{"compound": "monoclinic hafnium oxide", "system": "W_Hf, charge +1, spin 1/2, about C1 symmetry, nucleus: Hf with 7 O at 2.04 to 2.28 Å, 3.41 Å from the atom with the most spin", "method": "DD-PBE0 on HSE06 geometries", "remark": "hardly checked against measurements for such a metal; the isotropic part lacks core polarization", "isotropic ¹⁷⁷Hf hyperfine coupling a [MHz]": 7.28, "axial ¹⁷⁷Hf hyperfine coupling b (A∥ = a + 2b) [MHz]": 0.67}
{"compound": "BI3 adsorbed on Mo(321)", "method": "detailed balance with unit sticking on RPBE//rev-vdW-DF2", "remark": "the same calculation in rev-vdW-DF2 missed its lab check on binding energies; an adsorbate has partly split; some starts fell apart, so it may be short-lived", "log10 of the desorption rate constant in s⁻¹ (200 °C)": 8.6, "log10 of the desorption rate constant in s⁻¹ (300 °C)": 9.8, "log10 of the desorption rate constant in s⁻¹ (400 °C)": 10.7}
{"compound": "disilicon dinitride oxide", "space_group": "#36", "system": "B_Si, in its lowest form at each charge", "method": "DFT-HSE06", "remark": "not checked against measurements", "lowest principal value of the elastic dipole (positive if it expands the crystal) (charge -1, Fermi level at the valence band top) [eV]": -7.1, "middle principal value of the elastic dipole (positive if it expands the crystal) (charge -1, Fermi level at the valence band top) [eV]": -6.1, "highest principal value of the elastic dipole (positive if it expands the crystal) (charge -1, Fermi level at the valence band top) [eV]": -5.4}
{"compound": "SiCH3(a) → CH3(a) + Si(a) on the Ru(0001) facet", "method": "harmonic transition-state theory on r²SCAN+rVV10//rev-vdW-DF2", "remark": "the same calculation in rev-vdW-DF2 missed its lab check on barriers", "log10 of the forward rate constant in s⁻¹ (200 °C)": 0.6, "log10 of the forward rate constant in s⁻¹ (300 °C)": 2.6, "log10 of the forward rate constant in s⁻¹ (400 °C)": 4.0, "log10 of the backward rate constant in s⁻¹ (300 °C, per site at unit coverages)": 5.5}
{"compound": "clean Pt(111)", "system": "surface Pt atom (bonded to H and 9 Pt; level with the adsorbate-free surface's top heavy atom; one of 3 alike) beside the adsorbed product of the step RuCp2 → C10H9Ru* + H* (RuCp2 dissociates at a C-H bond of a ring), coverage 0.94 per nm²", "method": "r²SCAN+rVV10", "remark": "the program warned about the relaxation's electronic state; the product may have lower forms", "bond length Pt-H [Å]": 1.84, "shortest bond length Pt-Pt [Å]": 2.73, "longest bond length Pt-Pt [Å]": 2.88}
{"compound": "amorphous In-Ga-Zn oxide (In:Ga:Zn = 1:2:1)", "system": "Zn atom (bonded to 4 O at 1.95 to 1.98 Å), defect-free, quenched sample 1", "method": "DFT-r2SCAN", "remark": "such values missed their lab check; a learned potential made the glass", "quadrupole coupling C_Q of ⁶⁷Zn [MHz]": -6.0, "field-gradient asymmetry η": 0.61}
{"compound": "NH3 adsorbed on the Rh (111) facet", "method": "rev-vdW-DF2", "remark": "this method missed its lab check on binding energies", "harmonic free energy of adsorption at 10 Pa (200 °C) [eV]": 0.00, "harmonic free energy of adsorption at 10 Pa (300 °C) [eV]": 0.22, "harmonic free energy of adsorption at 10 Pa (400 °C) [eV]": 0.43}
{"compound": "titanium boride (Ti3B4)", "space_group": "#71", "system": "r2SCAN structure, axes a < b < c", "method": "LAK", "ballistic conductance per area (across the (001) plane) [×10¹⁵ S/m²]": 0.394, "ballistic conductance per area (across the (100) plane) [×10¹⁵ S/m²]": 0.716, "ballistic conductance per area (across the (010) plane) [×10¹⁵ S/m²]": 0.414, "ballistic conductance per area (across the (110) plane) [×10¹⁵ S/m²]": 0.610, "ballistic conductance per area (across the (101) plane) [×10¹⁵ S/m²]": 0.705, "ballistic conductance per area (across the (011) plane) [×10¹⁵ S/m²]": 0.417}
{"compound": "BH3 on amorphous SiO2 with 4.1 OH/nm²", "system": "coverage 0.69 per nm², intact", "method": "r²SCAN+rVV10", "remark": "one small patch, and a learned potential made the glass; the surface is metastable, as it has a lower form; at best metastable, as a reacted form is lower in r2SCAN+rVV10", "shortest bond from adsorbate B to surface O [Å]": 1.65, "largest change in B-H bond length on adsorption [Å]": 0.036}
{"compound": "amorphous indium gallium zinc oxide with an atomic ratio of In:Ga:Zn = 2:1:1", "system": "O atom (bonded to 2 In and 1 Ga; 2.99 Å from the defect) at an O vacancy (charge +2; the missing O was bonded to 1 In, 1 Ga and 2 Zn; nearest metals Zn at 1.9 Å, In at 2.4 Å, Zn at 2.8 Å, Ga at 2.8 Å and Ga at 3.6 Å)", "method": "LAK on r²SCAN geometries", "remark": "such values missed their lab check; a learned potential made the glass; includes a lasting rearrangement of the glass", "quadrupole coupling C_Q of ¹⁷O [MHz]": 4.03}
{"compound": "SiO2/4H-SiC(11-20) interface", "system": "C atom (bonded to 3 Si at 1.79 to 1.81 Å; 0.0 Å from the defect's centre; 0.8 Å into the 4H-SiC from the interface) at a C dangling bond (backed by three Si) (charge -1; 0.8 Å into the 4H-SiC from the interface) in a stack", "method": "HSE06 ΔSCF", "remark": "atoms' shifts narrowly missed their lab check; one small model of the interface", "core-level C 1s binding-energy shift (relative to the same atom without the defect) [eV]": -2.37}
{"compound": "amorphous InGaZnO4 of low density (5.24 g/cm³)", "system": "O atom (bonded to 1 In, 1 Ga and 2 Zn; 2.42 Å from the defect) at an O vacancy holding two H (charge 0; as two H on metals; the missing O was bonded to 2 Ga and 1 Zn; nearest metals Zn at 1.7 Å, Ga at 2.0 Å, Ga at 2.7 Å, Zn at 2.8 Å and Zn at 3.5 Å)", "method": "LAK on r²SCAN geometries", "remark": "such values missed their lab check; a learned potential made the glass; includes a lasting rearrangement of the glass", "quadrupole coupling C_Q of ¹⁷O [MHz]": 1.08}
{"compound": "amorphous In-Ga mixed oxide with a molar In-to-Ga ratio of 3:1", "system": "O atom (bonded to 1 In and 2 Ga; to 2 In and 1 Ga without the defect; 2.92 Å from the defect) at interstitial H (charge -1; as a hydroxyl; nearest metals Ga at 2.5 Å, In at 2.6 Å, In at 2.9 Å, Ga at 3.0 Å and In at 3.1 Å)", "method": "LAK on r²SCAN geometries", "remark": "such values missed their lab check; a learned potential made the glass; metals trap two of the electrons, and in HSE06 such forms are almost never as stable as charge +1", "quadrupole coupling C_Q of ¹⁷O [MHz]": 5.13}
{"compound": "aqueous conversion of [Cu(C3H3O4)(H2O)2] (distorted T-shaped, singlet, ligand bound by 1 carboxyl O, protonated at carboxyl O) to [Cu(C3H3O4)(H2O)] (linear, singlet, ligand bound by 1 carboxyl O, protonated at carboxyl O)", "system": "balanced by liquid water; ligand, in any protonation state: malonate", "method": "ωB97M-V/SMD//B3LYP-D4 with no outer waters", "remark": "not checked against measurements", "standard Gibbs energy change at 25 °C [kJ/mol]": -4.5}
{"compound": "gaseous SiS2", "system": "name: silicon disulfide", "method": "ωB97M-V//ωB97X-D3(BJ)", "change in the cation's energy on relaxing from the neutral's geometry [eV]": -0.03, "change in the anion's energy on relaxing from the neutral's geometry [eV]": -1.11}
{"compound": "the gas-phase reaction P(vinyl)3 → P(vinyl)2 + vinyl", "method": "a collision-limit estimate on PBE0-D3(BJ)", "remark": "not checked against measurements", "log10 of an upper bound on the high-pressure rate constant in s⁻¹ (200 °C)": -13.4, "log10 of an upper bound on the high-pressure rate constant in s⁻¹ (300 °C)": -7.7, "log10 of an upper bound on the high-pressure rate constant in s⁻¹ (400 °C)": -3.7}
{"compound": "gaseous ZrCp(NMe2)3⁻", "system": "doublet, anion of: (cyclopentadienyl)tris(dimethylamido)zirconium", "method": "ωB97X-D3(BJ)", "remark": "the ion is at best metastable", "shortest Zr-C distance (center to ligand) [Å]": 2.478, "longest Zr-C distance (center to ligand) [Å]": 2.631, "Zr-N distance (center to ligand) [Å]": 2.139, "smallest Cp-Zr-N angle [degrees]": 108, "largest Cp-Zr-N angle [degrees]": 133, "smallest N-Zr-N angle [degrees]": 94}
{"compound": "gaseous MnO", "system": "name: manganese monoxide", "method": "binary-encounter-Bethe (BEB) theory on Hartree-Fock orbitals with an ωB97M-V threshold", "remark": "not checked against measurements; its ionization threshold is unsure; Hartree-Fock's electronic state may differ from DFT's", "electron-impact ionization rate coefficient (Maxwellian electrons, kT = 2 eV) [m³/s]": 2.5e-16, "electron-impact ionization rate coefficient (Maxwellian electrons, kT = 3 eV) [m³/s]": 1.5e-15, "electron-impact ionization rate coefficient (Maxwellian electrons, kT = 5 eV) [m³/s]": 7.9e-15, "electron-impact ionization rate coefficient (Maxwellian electrons, kT = 10 eV) [m³/s]": 3.5e-14}
{"compound": "polar Pca2₁ Hf0.5Zr0.5O2 with cation-site Al and anion-site F fractions of 12.5% and 6.25% respectively", "system": "stress-free, one quasi-random Hf14Zr14Al4O60F4 cell, uniform polarization reversal with oxygen crossing the cation planes, through Pbcm", "method": "DFT-r2SCAN", "remark": "not checked against measurements; a more distorted form of the stress-free polar phase is lower", "switching barrier [meV per formula unit]": 167.8, "energy of the reversed state relative to the start, with the dopants left in place [meV per formula unit]": 18.1, "spontaneous polarization (half the charge switched along c) [μC/cm²]": 83.3}
{"compound": "isolated P⁰–I⁰ atom pair", "system": "lowest electronic state found, positive if the I end is positive", "method": "scalar-relativistic r²SCAN", "dipole moment (0.6 Å apart) [D]": 0.26, "dipole moment (0.7 Å apart) [D]": 0.88, "dipole moment (0.8 Å apart) [D]": 2.15, "dipole moment (0.9 Å apart) [D]": 2.48, "dipole moment (1 Å apart) [D]": 2.22, "dipole moment (1.1 Å apart) [D]": 1.82}
{"compound": "adsorbed layer of P atoms on Al/Co-terminated CoAl(110)", "system": "0.91 nm² cell", "method": "optB88-vdW//rev-vdW-DF2", "remark": "not checked against measurements; lies above a mixture of thinner and denser layers in rev-vdW-DF2", "mean formation energy per adsorbate (14.3 per nm², against PH3(g) and H2(g)) [eV]": -0.83}
{"compound": "molybdenum disilicide", "space_group": "#139", "system": "self-supporting film (orientation (110), thickness 1.81 nm), 8 atomic layers, with 5.6 O atoms/nm² adsorbed in an ordered layer on the top face, 300 K, current along [1-1-1]", "method": "PBEsol on rescaled r²SCAN geometries", "remark": "not checked against measurements", "ballistic conductance per width [G₀/nm]": 5.93, "ballistic conductance per cross-sectional area [×10¹⁵ S/m²]": 0.254, "ratio to the bulk's ballistic conductance per area": 1.63, "ratio to the bulk's conductivity (at the same constant relaxation time)": 0.913, "ratio to the clean film's ballistic conductance (along the same crystal direction)": 0.812}
{"compound": "amorphous In-Zn mixed oxide with a molar In-to-Zn ratio of 2:1", "system": "Zn atom (neighbours O at 1.93, 2.02 and 2.03 Å; H at 1.63 Å; nearest metal Zn at 2.88 Å; 1.63 Å from the defect) at interstitial H (charge -1; as H on metal; nearest metals Zn at 1.6 Å, In at 2.1 Å, In at 3.1 Å, In at 3.6 Å and Zn at 3.6 Å)", "method": "LAK on r²SCAN geometries", "remark": "such values missed their lab check; a learned potential made the glass; usually not the lowest form at this charge", "quadrupole coupling C_Q of ⁶⁷Zn [MHz]": 20.2, "field-gradient asymmetry η": 0.53}
{"compound": "amorphous-phase Ga2O3", "system": "Ga atom (neighbours O at 1.87, 1.88, 1.93, 1.98 and 2.02 Å; nearest metal Ga at 2.82 Å; 2.64 Å from the defect) at interstitial H (charge +1; as a hydroxyl; nearest metals Ga at 2.5 Å, Ga at 2.6 Å, Ga at 2.9 Å, Ga at 3.0 Å and Ga at 3.3 Å)", "method": "r²SCAN ΔSCF", "remark": "not checked against measurements; a learned potential made the glass; without the cell's charged background, about 0.2 eV higher per unit of positive charge", "core-level Ga 2p binding-energy shift (relative to its element's mean in the defect-free film) [eV]": 0.37}